First-principles data

We ran r2SCAN meta-GGA on a neutral antimony monovacancy (V_Sb) (site 2 of 3) in In7As2Sb5 (space group C2/m) (cell size N_atoms = 42) and found that its mean outward shift of the defect site's first shell of neighbours is 0.138 Å and its largest shift of a host atom is 0.168 Å. When a neutral iridium-on-ruthenium antisite (Ir_Ru) in MgRuIrGe (space group F-43m) (cell size N_atoms = 32) is calculated with r2SCAN meta-GGA, the mean outward shift of the defect site's first shell of neighbours is 0.023 Å and the largest shift of a host atom is 0.037 Å. When a neutral nickel monovacancy (V_Ni) in Pt2NiCu5 (space group Pbam) (cell size N_atoms = 32) is calculated with r2SCAN meta-GGA, the mean outward shift of the defect site's first shell of neighbours is -0.016 Å and the largest shift of a host atom is 0.077 Å. We ran r2SCAN meta-GGA on a neutral magnesium-on-aluminum antisite (Mg_Al) in MgY3Pd2CuAl2 (space group Amm2) (cell size N_atoms = 36) and found that its mean outward shift of the defect site's first shell of neighbours is 0.055 Å and its largest shift of a host atom is 0.092 Å. We ran r2SCAN meta-GGA on a neutral N vacancy (site 4 of 4) in Ga2AlN2As (space group Pm) (24-atom cell) and found that its mean outward shift of the defect site's first shell of neighbours is 0.029 Å and its largest shift of a host atom is 0.458 Å. When a neutral chromium monovacancy (V_Cr) in CrPt5As (space group P4/mmm) (cell size N_atoms = 28) is calculated with DFT (PBEsol), the mean outward shift of the defect site's first shell of neighbours is -0.013 Å and the largest shift of a host atom is 0.017 Å. When a neutral tin monovacancy (V_Sn) in SnAl2O4 (space group Ama2) (cell size N_atoms = 42) is calculated with HSE06 hybrid DFT, the mean outward shift of the defect site's first shell of neighbours is 0.424 Å and the largest shift of a host atom is 1.212 Å. When a neutral Zr vacancy (site 1 of 3) in Zr8CO3 (space group C2/m) (36-atom cell) is calculated with r2SCAN meta-GGA, the mean outward shift of the defect site's first shell of neighbours is 0.129 Å and the largest shift of a host atom is 0.138 Å. We ran r2SCAN meta-GGA on a neutral nickel monovacancy (V_Ni) (site 1 of 2) in Y4RuNi3 (space group P4/mmm) (cell size N_atoms = 32) and found that its mean outward shift of the defect site's first shell of neighbours is 0.008 Å and its largest shift of a host atom is 0.067 Å. We ran rev-vdW-DF2 on a neutral Sb vacancy (next to 2 Se and 4 Te) in Sb2SeTe2 (space group P-1) (30-atom cell) and found that its mean outward shift of the defect site's first shell of neighbours is -0.004 Å and its largest shift of a host atom is 0.242 Å. We ran r2SCAN meta-GGA on a neutral sulfur monovacancy (V_S) (next to 1 Ag, 1 Y and 2 Zr) in YAgZrS4 (space group Imma) (cell size N_atoms = 28) and found that its mean outward shift of the defect site's first shell of neighbours is -0.466 Å and its largest shift of a host atom is 1.950 Å. When a neutral nitrogen-on-phosphorus antisite (N_P) (site 3 of 3) in Ga4Al2N3P3 (space group R3) (cell size N_atoms = 24) is calculated with r2SCAN meta-GGA, the mean outward shift of the defect site's first shell of neighbours is -0.278 Å and the largest shift of a host atom is 0.332 Å.